Calculated properties

an NMR calculation (GIPAW in r2SCAN-L, calibrated on measured shifts) gives tetragonal NaCu2SiS2F3 in #81 (element: Si) a mean ²⁹Si NMR shift of -67 ppm.